Relaxed structures from a DFT study of Ga on Hf's site near the interface of amorphous HfO2 on amorphous In3GaZn2O8

They can include metastable forms and reference structures, such as a clean host or a free molecule. Learned potentials proposed many of the starting structures, and made any amorphous part.

A periodic cell (Ga11Hf39In30O160Zn20, net moment 1 μB), relaxed in HSE06:
260
Lattice="11 0 0 0 11 0 0 0 26.6804" pbc="T T T"
In 1.687 9.239 0.245
O 4.33 5.736 0.345
O 5.042 0.02 0.522
Ga 0.844 4.063 0.742
O 3.446 8.273 0.702
In 9.661 1.794 0.938
O 10.508 5.378 0.891
Zn 5.081 1.88 1.101
O 0.383 7.792 1.114
O 7.029 5.297 1.437
Zn 6.903 7.383 1.43
O 7.433 9.673 1.461
O 8.853 7.346 1.563
In 9.601 9.391 1.774
In 1.912 0.939 1.918
O 0.594 2.57 1.892
In 4.848 9.502 1.937
O 0.69 10.224 1.879
O 1.927 5.052 1.972
In 3.648 6.515 2.107
Zn 7.215 0.404 2.31
In 8.9 5.266 2.344
O 3.564 2.151 2.428
Ga 0.719 6.457 2.383
O 9.233 0.409 2.478
O 6.446 2.284 2.513
Zn 5.934 4.132 2.462
O 9.18 3.209 2.773
O 5.363 7.618 2.761
O 3.105 10.402 2.907
Zn 3.02 3.809 3.281
O 2.102 7.358 3.252
O 4.596 5.033 3.457
O 5.757 10.694 3.542
O 10.487 5.973 3.647
In 1.513 9.251 3.678
Zn 4.199 0.83 3.842
O 10.242 9.1 3.873
Zn 7.77 2.445 3.969
In 10.994 3.356 4.005
O 7.888 5.631 4.24
O 0.64 1.29 4.314
In 9.926 0.118 4.518
In 5.745 6.585 4.668
In 9.216 7.392 4.661
O 1.84 3.99 4.764
O 7.99 0.679 4.94
O 7.258 8.101 4.87
In 6.606 9.938 5.324
O 3.446 1.312 5.498
O 9.793 3.684 5.647
O 7.055 3.103 5.681
O 3.802 6.91 5.674
O 1.814 9.301 5.731
Ga 8.081 4.662 5.855
In 2.582 5.262 6.227
In 1.502 1.113 6.256
O 4.711 9.712 6.32
O 6.304 5.523 6.359
O 10.619 0.023 6.531
O 9.88 7.911 6.546
Ga 3.318 8.474 6.508
Ga 4.234 0.41 6.91
In 7.603 1.429 6.946
Zn 5.497 3.605 6.88
Zn 0.29 9.164 6.975
O 7.404 10.368 7.21
O 5.544 1.578 7.404
O 3.821 4.266 7.501
O 8.797 5.306 7.458
O 1.006 5.5 7.498
In 10.554 3.964 7.671
O 2.715 0.284 7.912
O 0.826 2.24 7.924
Ga 9.13 7.041 7.941
O 9.05 2.304 8.076
Zn 6.36 6.056 8.183
O 2.791 8.111 8.24
In 10.28 0.573 8.574
O 7.522 7.559 8.744
O 6.32 4.087 8.816
O 0.455 9.762 8.863
Zn 1.46 6.718 8.988
In 7.013 9.665 9.098
O 10.385 7.017 9.294
Zn 5.4 1.316 9.419
Zn 2.117 1.924 9.36
In 4.293 4.467 9.547
In 2.599 9.779 9.528
O 4.994 10.385 9.594
O 7.266 1.249 9.748
O 9.017 10.044 9.746
In 7.999 3.35 9.757
O 10.008 4.232 9.795
O 3.969 2.457 9.897
O 5.262 6.42 9.852
O 2.654 5.654 10.261
Ga 10.482 8.8 10.26
O 10.4 1.202 10.525
O 2.295 0.442 10.74
O 1.302 8.031 10.706
Ga 9.777 5.903 10.781
In 6.99 7.061 11.01
O 1.631 2.956 11.196
O 7.989 5.269 11.183
In 3.773 7.173 11.159
O 6.644 9.084 11.173
In 8.502 0.58 11.27
O 9.142 7.662 11.336
O 3.546 9.14 11.548
In 10.589 3.033 11.582
Ga 5.146 10.118 11.564
Zn 0.737 0.389 11.85
O 8.491 2.707 11.776
In 3.543 1.909 11.931
O 4.04 4.06 12.127
In 2.026 4.773 12.113
O 10.783 9.691 12.081
O 10.871 5.24 12.159
O 5.401 0.877 12.253
O 5.403 6.762 12.583
In 1.306 8.326 12.774
Zn 8.027 4.205 12.923
In 9.103 8.803 13.089
O 8.075 10.728 13.078
O 10.794 1.52 13.16
O 2.592 6.6 13.166
Ga 4.975 5.095 13.281
O 2.586 0.997 13.565
O 5.189 9.835 13.66
O 10.682 7.508 13.847
O 6.395 4.136 13.866
O 1.217 3.937 13.957
O 7.717 7.791 14.15
Zn 5.847 8.044 14.078
Hf 6.341 0.402 14.249
Zn 3.368 10.353 14.312
O 9.214 4.583 14.404
Hf 10.957 5.599 14.354
Zn 9.724 0.753 14.698
Hf 1.151 2.037 14.682
O 2.204 8.766 14.661
O 4.302 5.31 15.008
O 5.227 1.962 15.113
Hf 3.133 6.991 15.329
O 0.428 10.951 15.4
O 8.026 0.497 15.459
Zn 8.272 6.817 15.649
O 10.424 2.441 15.681
Hf 5.808 3.937 15.827
O 1.46 5.954 15.802
O 4.852 7.991 15.764
O 2.45 2.366 16.213
O 9.979 5.992 16.227
O 5.771 10.711 16.16
O 3.085 10.714 16.253
O 7.503 2.891 16.394
Hf 9.271 3.908 16.43
O 6.929 5.51 16.418
Hf 1.345 9.737 16.628
Hf 4.298 1.224 16.787
O 7.61 8.003 17.158
O 2.445 7.793 17.288
Hf 5.76 9.011 17.347
Hf 7.786 1.015 17.385
O 4.506 3.522 17.37
O 10.755 8.302 17.402
O 0.182 4.188 17.554
Hf 0.592 6.404 17.639
O 9.432 10.716 17.748
Hf 2.078 3.35 17.889
O 5.937 1.447 18.108
O 8.692 4.718 18.221
O 9.251 2.125 18.29
Hf 7.107 6.037 18.377
Hf 9.034 8.859 18.416
O 5.294 7.332 18.475
O 1.391 10.634 18.455
O 4.297 9.791 18.579
O 3.376 1.836 18.667
O 2.196 5.258 18.691
O 7.094 10.098 18.692
O 0.865 2.18 18.968
Hf 10.593 0.563 19.237
Hf 3.454 8.006 19.182
O 6.124 4.663 19.34
Hf 5.188 2.911 19.385
Hf 10.147 3.67 19.418
O 10.705 5.856 19.542
O 8.36 7.194 19.547
O 1.437 7.733 19.784
Hf 2.795 0.393 20.005
O 10.104 9.487 20.006
O 6.993 2.657 20.384
Ga 6.213 10.666 20.353
O 4.843 0.972 20.61
Hf 1.547 5.777 20.648
O 3.639 6.563 20.638
O 10.039 1.898 20.734
O 8.828 4.455 20.762
O 3.034 9.493 20.784
O 0.891 0.093 20.928
O 0.665 3.94 20.974
O 4.356 3.655 21.131
Hf 9.32 6.345 21.166
O 7.739 0.041 21.3
Hf 0.728 9.048 21.27
O 2.522 1.792 21.55
O 5.804 9.301 21.581
O 0.12 6.942 21.927
Hf 0.573 2.083 22.002
Hf 7.587 3.624 22.123
Hf 4.391 5.479 22.202
O 8.118 7.615 22.159
O 6.415 5.262 22.377
O 2.287 5.622 22.543
Hf 4.237 2.141 22.649
Hf 4.079 9.135 22.635
Hf 8.028 9.607 22.576
O 10.139 9.417 22.743
O 2 8.556 22.857
O 4.183 0.073 23.129
O 8.795 5.285 23.09
O 6.266 2.37 23.172
O 8.9 2.631 23.336
O 4.811 7.29 23.305
O 4.085 4.033 23.621
O 0.66 0.629 23.675
O 0.474 3.194 23.753
Hf 7.229 6.649 23.814
Hf 1.379 6.87 23.827
O 8.567 10.905 24.223
O 7.167 8.686 24.267
O 3.229 1.856 24.549
Hf 9.78 4.165 24.545
Hf 10.471 10.228 24.608
Hf 7.552 1.709 24.69
O 3.836 9.198 24.829
O 6.124 0.246 24.94
O 10.927 5.899 24.878
O 5.769 5.784 25.04
O 2.815 6.287 25.066
Hf 1.185 1.868 25.235
O 0.564 8.497 25.223
Hf 4.125 0.132 25.258
O 8.079 3.522 25.51
O 8.394 6.338 25.465
Hf 3.865 4.31 25.594
Hf 4.497 7.367 25.61
O 10.834 0.553 26.128
Hf 7.279 9.894 26.061
O 10.628 3.098 26.177
O 9.28 9.152 26.187
O 2.172 3.49 26.274
Zn 6.78 4.676 26.315
Hf 10.021 7.114 26.334
O 5.294 3.155 26.369
O 2.373 0.291 26.483
O 7.968 0.963 26.619
O 6.024 8.306 26.601

A periodic cell (Ga11Hf39In30O160Zn20, charge -1), relaxed in HSE06:
260
Lattice="11 0 0 0 11 0 0 0 26.6804" pbc="T T T"
O 4.367 5.763 0.338
In 1.727 9.232 0.253
O 5.049 0.028 0.547
Ga 0.859 4.064 0.74
O 3.481 8.274 0.73
In 9.673 1.815 0.943
O 10.531 5.386 0.92
Zn 5.075 1.887 1.111
O 0.411 7.787 1.124
O 7.05 5.307 1.43
Zn 6.919 7.393 1.417
O 7.441 9.661 1.466
O 8.871 7.35 1.58
In 9.622 9.395 1.784
In 1.923 0.936 1.918
O 0.617 2.581 1.908
O 0.71 10.215 1.89
O 1.955 5.057 1.962
In 4.863 9.511 1.959
In 3.669 6.522 2.105
Zn 7.227 0.422 2.26
O 3.572 2.151 2.44
Zn 5.945 4.137 2.434
In 8.913 5.267 2.352
Ga 0.738 6.449 2.392
O 9.248 0.411 2.479
O 6.456 2.291 2.514
O 9.189 3.208 2.776
O 5.389 7.622 2.762
O 3.12 10.404 2.926
Zn 3.033 3.818 3.274
O 2.12 7.35 3.266
O 4.615 5.035 3.446
O 5.779 10.711 3.54
O 10.504 5.971 3.658
In 1.527 9.246 3.679
Zn 4.213 0.837 3.853
O 10.255 9.101 3.88
Zn 7.774 2.438 3.969
In 0.009 3.352 4.007
O 7.9 5.631 4.242
O 0.654 1.288 4.32
In 9.937 0.12 4.519
In 5.762 6.583 4.664
In 9.229 7.391 4.66
O 1.855 3.999 4.757
O 8.005 0.683 4.946
O 7.271 8.102 4.873
In 6.622 9.943 5.316
O 3.461 1.312 5.51
O 9.803 3.679 5.643
O 7.063 3.099 5.681
O 3.819 6.909 5.67
O 1.825 9.3 5.73
Ga 8.09 4.656 5.854
In 2.595 5.264 6.225
In 1.516 1.098 6.26
O 4.724 9.71 6.311
O 6.314 5.52 6.355
O 10.629 0.015 6.53
O 9.888 7.908 6.545
Ga 3.331 8.473 6.504
Ga 4.249 0.403 6.921
Zn 5.505 3.599 6.882
In 7.611 1.426 6.951
Zn 0.301 9.157 6.975
O 7.416 10.364 7.203
O 5.555 1.576 7.407
O 3.832 4.268 7.498
O 8.807 5.301 7.452
O 1.01 5.497 7.485
In 10.564 3.959 7.67
O 2.722 0.267 7.908
O 0.838 2.235 7.918
Ga 9.131 7.036 7.935
O 9.064 2.302 8.068
Zn 6.355 6.051 8.18
O 2.793 8.104 8.229
In 10.285 0.567 8.573
O 7.523 7.553 8.731
O 6.327 4.079 8.812
O 0.46 9.756 8.858
Zn 1.461 6.711 8.98
In 7.019 9.659 9.091
O 10.388 7.01 9.284
Zn 5.416 1.316 9.432
Zn 2.111 1.923 9.367
In 2.604 9.769 9.527
In 4.298 4.458 9.552
O 5.012 10.386 9.571
O 7.285 1.248 9.737
O 9.023 10.04 9.733
In 8.01 3.348 9.756
O 10.016 4.223 9.789
O 5.26 6.412 9.84
O 3.971 2.448 9.888
O 2.649 5.641 10.24
Ga 10.483 8.793 10.252
O 10.405 1.2 10.519
O 2.295 0.435 10.734
O 1.304 8.024 10.691
Ga 9.776 5.895 10.772
In 6.986 7.053 11.006
O 1.63 2.949 11.18
O 7.989 5.261 11.168
In 3.761 7.158 11.153
O 6.65 9.079 11.16
In 8.513 0.576 11.27
O 9.141 7.654 11.322
O 3.559 9.133 11.499
In 10.592 3.023 11.601
Ga 5.153 10.115 11.555
O 8.494 2.704 11.774
Zn 0.742 0.377 11.85
In 3.544 1.907 11.929
O 4.041 4.063 12.104
In 2.021 4.764 12.103
O 10.864 5.229 12.147
O 10.779 9.679 12.061
O 5.407 0.884 12.217
O 5.4 6.761 12.558
In 1.3 8.314 12.761
Zn 8.021 4.202 12.921
O 2.586 6.586 13.125
In 9.104 8.793 13.082
O 8.077 10.716 13.069
O 10.783 1.492 13.153
Ga 4.958 5.104 13.276
O 2.588 0.993 13.555
O 5.187 9.846 13.629
O 6.378 4.132 13.835
O 10.68 7.491 13.835
O 1.199 3.906 13.928
Zn 5.848 8.05 14.042
O 7.715 7.761 14.116
Hf 6.333 0.42 14.24
Hf 10.955 5.578 14.349
Zn 3.368 10.36 14.335
O 9.208 4.572 14.401
O 2.223 8.769 14.6
Zn 9.73 0.717 14.717
Hf 1.141 2.007 14.686
O 4.297 5.332 14.995
O 5.215 1.965 15.088
Hf 3.11 7.021 15.339
O 0.436 10.926 15.389
O 8.016 0.49 15.451
Zn 8.276 6.805 15.634
O 10.413 2.429 15.665
O 4.854 8.002 15.717
Hf 5.798 3.943 15.811
O 1.462 5.906 15.777
O 5.753 10.73 16.119
O 2.416 2.343 16.218
O 9.988 5.986 16.219
O 3.081 10.708 16.28
O 7.495 2.89 16.385
Hf 9.269 3.898 16.438
O 6.923 5.519 16.395
Hf 1.349 9.728 16.683
Hf 4.299 1.246 16.803
O 7.606 8.022 17.109
O 2.378 7.831 17.19
O 4.491 3.498 17.29
Hf 5.758 9.015 17.277
Hf 7.775 1.015 17.38
O 10.727 8.31 17.431
O 0.171 4.165 17.568
Hf 0.624 6.438 17.612
O 9.425 10.733 17.742
Hf 2.096 3.365 17.887
O 5.934 1.449 18.104
O 9.274 2.151 18.246
O 8.664 4.72 18.219
Hf 7.069 6.053 18.357
O 5.289 7.403 18.445
Hf 8.986 8.875 18.419
O 1.316 10.674 18.472
O 4.417 9.925 18.602
O 7.105 10.101 18.624
O 3.397 1.902 18.672
O 2.179 5.246 18.689
O 0.925 2.182 19.067
Hf 10.544 0.612 19.225
O 5.97 4.782 19.245
Hf 5.296 2.938 19.431
Hf 10.111 3.719 19.416
O 10.713 5.916 19.516
O 8.336 7.213 19.534
Hf 3.677 8.144 19.492
O 1.559 7.765 19.803
Hf 2.627 0.604 20.042
O 10.045 9.516 20.037
Ga 5.856 10.477 20.161
O 6.922 2.52 20.467
Hf 1.56 5.808 20.628
O 4.659 0.927 20.66
O 9.913 1.965 20.707
O 3.649 6.483 20.666
O 8.797 4.516 20.759
O 2.762 9.704 20.83
O 5.072 8.883 20.946
O 0.721 0.206 20.97
O 0.578 3.994 21.005
Hf 9.325 6.372 21.144
O 4.39 3.634 21.171
Hf 0.732 9.102 21.221
O 7.216 10.589 21.404
O 2.419 1.883 21.656
O 0.129 6.984 21.904
Hf 0.445 2.147 22.022
Hf 7.526 3.507 21.991
O 8.074 7.622 22.131
Hf 4.413 5.442 22.24
O 6.438 5.228 22.375
O 2.277 5.619 22.547
Hf 4.242 2.088 22.631
Hf 3.93 9.12 22.626
Hf 8.185 9.557 22.649
O 10.235 9.431 22.788
O 1.983 8.55 22.865
O 4.267 0.008 23.136
O 8.867 5.365 23.105
O 6.243 2.363 23.26
O 8.909 2.619 23.294
O 4.798 7.337 23.316
O 4.061 4.005 23.642
O 0.651 0.66 23.704
O 0.468 3.227 23.787
Hf 7.274 6.601 23.801
Hf 1.37 6.846 23.822
O 7.259 8.668 24.261
O 8.63 10.921 24.258
O 3.242 1.795 24.546
Hf 9.759 4.182 24.522
Hf 7.566 1.713 24.685
Hf 10.532 10.248 24.664
O 10.943 5.899 24.911
O 3.764 9.195 24.878
O 6.16 0.215 24.97
O 5.775 5.777 25.007
O 2.823 6.286 25.068
Hf 1.208 1.888 25.239
O 0.593 8.498 25.245
Hf 4.155 0.111 25.276
O 8.093 3.51 25.51
O 8.406 6.308 25.5
Hf 3.886 4.327 25.602
Hf 4.508 7.376 25.592
Hf 7.32 9.888 26.066
O 10.873 0.575 26.172
O 10.64 3.12 26.193
O 9.318 9.155 26.215
O 2.203 3.491 26.282
Zn 6.803 4.693 26.303
O 5.305 3.18 26.404
Hf 10.042 7.108 26.355
O 2.397 0.288 26.509
O 7.978 0.964 26.649
O 6.053 8.305 26.562

A periodic cell (Ga10Hf40In30O160Zn20), relaxed in r2SCAN:
260
Lattice="11 0 0 0 11 0 0 0 26.6804" pbc="T T T"
O 4.256 5.67 0.308
In 1.69 9.24 0.295
O 4.97 10.977 0.502
Ga 0.8 4.046 0.744
O 3.458 8.223 0.707
O 10.459 5.342 0.869
In 9.571 1.798 0.955
Zn 4.999 1.849 1.087
O 0.406 7.713 1.091
O 6.93 5.266 1.414
Zn 6.876 7.379 1.446
O 8.827 7.304 1.514
O 7.383 9.63 1.469
In 9.606 9.343 1.815
O 0.489 2.585 1.877
O 0.685 10.166 1.912
O 1.896 4.988 2.015
In 4.796 9.496 2.002
In 3.639 6.431 2.129
In 1.741 0.95 2.272
In 8.828 5.244 2.311
Zn 7.217 0.346 2.393
O 3.491 2.143 2.402
Ga 0.716 6.422 2.412
O 9.216 0.359 2.477
O 6.332 2.197 2.537
Zn 5.918 4.073 2.523
O 9.058 3.175 2.727
O 5.351 7.576 2.736
O 3.095 10.384 3.004
O 2.107 7.29 3.296
Zn 2.989 3.752 3.379
O 4.556 4.979 3.497
O 10.484 5.84 3.649
O 5.769 10.639 3.572
Zn 4.31 0.895 3.784
In 1.543 9.181 3.815
O 10.267 9.03 3.894
Zn 7.719 2.41 3.969
In 10.907 3.46 3.969
O 0.661 1.308 4.215
O 7.845 5.602 4.209
In 9.95 0.085 4.546
In 5.745 6.565 4.671
In 9.226 7.342 4.715
O 7.999 0.667 4.941
O 1.809 3.802 4.91
O 7.257 8.063 4.9
O 3.524 1.415 5.413
In 6.643 9.915 5.383
O 7.011 3.082 5.662
O 9.738 3.678 5.661
Ga 8.036 4.651 5.848
O 3.857 6.881 5.752
O 1.875 9.133 5.871
In 1.552 1.491 6.175
In 2.593 5.246 6.243
O 6.28 5.471 6.365
O 4.739 9.724 6.4
O 10.755 0.14 6.518
O 9.86 8.034 6.572
Ga 3.414 8.424 6.63
Ga 4.233 0.462 6.822
Zn 5.455 3.579 6.854
In 7.625 1.449 6.952
Zn 0.307 9.245 6.984
O 7.494 10.375 7.243
O 5.556 1.569 7.42
O 8.77 5.396 7.43
O 0.964 5.61 7.436
O 3.77 4.168 7.529
In 10.515 4.057 7.673
O 2.709 0.478 7.831
Ga 9.104 7.138 7.942
O 0.834 2.39 7.958
O 9.049 2.361 8.113
Zn 6.44 6.052 8.157
In 10.343 0.638 8.546
O 2.986 8.123 8.46
O 6.343 4.076 8.797
O 7.509 7.61 8.778
O 0.537 9.793 8.89
Zn 1.354 6.698 8.983
In 7.038 9.736 9.133
O 10.36 7.068 9.295
Zn 5.391 1.308 9.4
Zn 2.131 2.105 9.373
In 2.639 10.037 9.393
In 4.349 4.468 9.556
O 4.876 10.389 9.647
O 7.254 1.166 9.734
In 8.004 3.365 9.776
O 10.026 4.298 9.814
O 5.315 6.422 9.778
O 9.092 10.052 9.755
O 4.008 2.467 9.929
O 2.666 5.656 10.17
Ga 10.531 8.819 10.276
O 10.451 1.256 10.51
In 3.689 7.454 10.531
O 1.296 7.906 10.738
O 2.326 0.544 10.76
Ga 9.778 5.956 10.805
In 6.974 7.105 11.031
In 8.558 0.588 11.242
O 1.671 3.039 11.207
O 7.985 5.297 11.188
O 6.597 9.139 11.172
O 9.144 7.697 11.37
In 10.625 3.092 11.58
Ga 5.083 10.133 11.601
O 3.476 9.133 11.707
Zn 0.758 0.407 11.811
O 8.514 2.714 11.788
In 3.578 1.971 11.961
O 4.064 4.114 12.11
In 2.071 4.897 12.063
O 10.862 9.707 12.083
O 10.888 5.294 12.187
O 5.43 0.894 12.274
O 5.344 6.848 12.526
In 1.444 8.388 12.777
Zn 8.118 4.268 12.905
O 8.085 10.719 13.03
O 10.857 1.535 13.143
In 9.17 8.829 13.123
Ga 5.03 5.18 13.201
O 2.289 6.515 13.46
O 2.669 1.03 13.625
O 5.216 9.867 13.726
O 6.444 4.175 13.777
O 10.743 7.61 13.942
O 1.264 3.953 13.954
Zn 5.848 8.04 14.001
O 7.724 7.805 14.135
Hf 6.395 0.419 14.177
O 9.282 4.695 14.398
Hf 0.113 5.694 14.36
Zn 3.406 10.386 14.374
Zn 9.829 0.735 14.633
Hf 1.21 2.09 14.65
O 2.276 8.797 14.76
O 4.377 5.341 14.976
O 5.261 1.976 15.071
O 8.138 0.442 15.36
Hf 3.156 6.958 15.367
O 0.536 10.982 15.379
Zn 8.356 6.744 15.529
O 10.447 2.435 15.662
Hf 5.873 3.951 15.72
O 4.908 8.012 15.742
O 1.56 5.863 15.955
O 2.501 2.393 16.218
O 5.916 10.8 16.219
O 7.546 2.844 16.334
O 10.058 6.009 16.269
Hf 9.31 3.919 16.364
O 7.005 5.5 16.362
O 3.194 10.711 16.379
Hf 1.383 9.748 16.616
Hf 4.351 1.289 16.775
O 7.656 7.999 17.087
Hf 7.87 0.944 17.244
Hf 5.855 8.971 17.232
O 4.681 3.502 17.328
O 2.547 7.827 17.351
O 10.855 8.3 17.387
O 0.149 4.105 17.591
O 9.594 10.678 17.585
Hf 0.625 6.399 17.686
Hf 2.031 3.323 17.9
O 5.963 1.38 18.226
O 8.659 4.646 18.182
O 9.26 2.04 18.278
Hf 7.144 6.043 18.327
Hf 9.105 8.833 18.319
O 5.327 7.394 18.442
O 1.394 10.607 18.49
O 7.362 10.169 18.584
O 3.397 1.907 18.663
O 2.202 5.177 18.741
O 4.674 9.881 18.785
O 0.915 2.108 19.082
Hf 10.554 0.529 19.199
Hf 3.501 8.08 19.207
Hf 5.229 3.093 19.377
Hf 10.066 3.626 19.411
O 6.087 4.832 19.4
O 10.676 5.814 19.516
O 8.415 7.185 19.476
O 1.421 7.707 19.761
Hf 6.056 0.104 19.91
O 9.986 9.537 20.012
Hf 2.584 0.59 20.054
O 6.796 2.225 20.444
Hf 1.514 5.738 20.645
O 3.652 6.627 20.586
O 4.498 1.034 20.727
O 9.869 1.832 20.711
O 8.689 4.399 20.686
O 2.988 9.577 20.748
O 0.76 0.084 20.983
O 0.482 3.955 21.026
O 4.289 3.703 21.075
Hf 9.302 6.248 21.145
Hf 0.696 9.029 21.222
O 6.107 9.57 21.525
O 2.31 1.908 21.652
O 6.902 10.832 21.786
O 0.089 6.931 21.894
Hf 7.474 3.393 21.965
Hf 0.353 2.084 22.085
O 8.034 7.508 22.074
Hf 4.409 5.512 22.165
O 6.409 5.101 22.384
O 2.29 5.655 22.494
Hf 4.114 2.164 22.648
Hf 3.907 9.132 22.693
Hf 8.13 9.404 22.679
O 1.954 8.575 22.836
O 10.157 9.325 22.755
O 8.852 5.269 23.03
O 4.095 0.053 23.116
O 4.918 7.382 23.074
O 6.151 2.305 23.197
O 8.837 2.549 23.243
O 4.027 4.064 23.561
O 0.592 0.625 23.697
O 0.403 3.196 23.784
Hf 7.257 6.483 23.799
Hf 1.325 6.843 23.833
O 8.595 10.862 24.185
O 7.359 8.548 24.271
O 3.232 1.894 24.573
Hf 9.698 4.155 24.554
Hf 7.487 1.636 24.657
Hf 10.482 10.198 24.677
O 3.799 9.14 24.797
O 6.113 0.104 24.895
O 10.935 5.845 24.882
O 5.722 5.773 24.986
O 2.83 6.289 24.962
O 0.56 8.443 25.211
Hf 4.087 0.114 25.26
Hf 1.138 1.829 25.291
O 7.982 3.459 25.442
O 8.425 6.142 25.443
Hf 3.82 4.237 25.548
Hf 4.468 7.33 25.68
Hf 7.285 9.861 26.1
O 10.771 0.515 26.164
O 10.555 3.06 26.161
O 2.104 3.502 26.241
O 9.275 9.107 26.195
O 2.301 0.206 26.32
O 5.258 3.084 26.305
Zn 6.708 4.609 26.313
Hf 10.017 7.067 26.341
O 6.066 8.235 26.509
O 7.91 0.913 26.584
